DFT results

- tetragonal Li2SrGeSe4 [#121], at 1.5 GPa: CHGNet 0.3.0 (machine-learned potential) atomic volume 23.1 Å³/atom
- In6GaAlN8 [P3m1]: GFN1-xTB (tight binding) B0 82 GPa